Calculated properties

PBE+D3(BJ) run on W2SeS3 (space group Cm) finished: highest Gamma-point phonon wavenumber of the calculated cell = 423.5 cm-1, energy relative to the composition-weighted average of WS2 and WSe2 in their R3m forms = 1.421 meV per atom
GGA-PBEsol run on MnMgTe2 (space group P3m1) finished: maximum atom-resolved spin moment = 4.316 μ_B
GGA-PBE run on CdPdCa2(010) slab (space group Amm2), 8.3 Å thick finished: D(E) averaged from about 0.2 eV below to about 0.2 eV above EF = 0.594 states/eV per atom
LDA run on Ni3CoSi8 (space group C2/m), Zn_Ni (site 2 of 2), on 1 of 9 sublattice sites finished: substitution energy E_sub = 3.2 eV